| Compound | Symmetry | Method | Magnetic moment per atom [μ_B/atom] |
|---|---|---|---|
| RbYPuCl₆ | P-31c | r²SCAN+U | 0.67 |
| MnCoIrAl | F-43m | DFT-r2SCAN | 0.00 |
| La5Sb | Cmmm | DFT-r2SCAN | 0.04 |
| TaV₂AuN | P4/mmm | DFT-r2SCAN | 0.00 |
| Ti₃VTe₆ | R-3 | r²SCAN+rVV10 | 0.49 |
| Ni₉IrGa₂ | P4/mmm | DFT-r2SCAN | 0.42 |
| Sc4AuAlC2 | P-6m2 | DFT-r2SCAN | 0.06 |
| Fe₄Co₃ | R-3m | DFT-r2SCAN | 2.39 |
| Tl2CdMoF6 | Fm-3m | r²SCAN+U | 0.32 |
| Li2Cu2PoO6 | C2/m | DFT-r2SCAN | 0.00 |
| Fe₄O₃F₅ | Cmcm | r²SCAN+U | 0.08 |
| LaMnInTe₃ | Cmcm | r²SCAN+rVV10 | 0.00 |
| GdTeI | Pmmn | r²SCAN+rVV10 | 0.00 |
| K8PuO6 | R-3 | r²SCAN+rVV10 | 0.13 |
| CsAm(SO4)2 | P-3 | DFT-r2SCAN | 0.00 |
| Ba₃NbF₁₀ | Cmcm | DFT-r2SCAN | 0.07 |
| LaFeNi | Imma | DFT-r2SCAN | 0.00 |
| Ni6SiS2 | I4mm | DFT-r2SCAN | 0.00 |
| Nb2Cr3Al | R-3m | DFT-r2SCAN | 0.00 |
| V₁₄MoRu | P4/mmm | DFT-r2SCAN | 0.16 |
| ScCo6Ga6 | Immm | DFT-r2SCAN | 0.00 |
| Ca₂PtPuO₆ | C2/m | DFT-r2SCAN | 0.00 |
| Y₂Mg₂In | Cmmm | DFT-r2SCAN | 0.30 |
| Y2TiVO6 | P21/c | r²SCAN+U | 0.00 |
| Fr₂MnCl₅ | I4mm | r²SCAN+U+rVV10 | 0.50 |
| KMn₆(P₃O₁₀)(P₂O₇)₂ | P2₁/m | r²SCAN+U | 0.00 |
| CaMnRhAs₂ | I-4m2 | DFT-r2SCAN | 0.00 |
| CaLa2YFe | P4/mmm | DFT-r2SCAN | 0.00 |
| LiSrPuTe₃ | P2₁/m | r²SCAN+rVV10 | 0.00 |
| CoSeO₃·H₂O | P2₁/c | r²SCAN+U+rVV10 | 0.00 |
| EuGaF₆ | Fm-3m | DFT-r2SCAN | 0.75 |
| K2MnGeBr6 | R-3 | r²SCAN+U+rVV10 | 0.00 |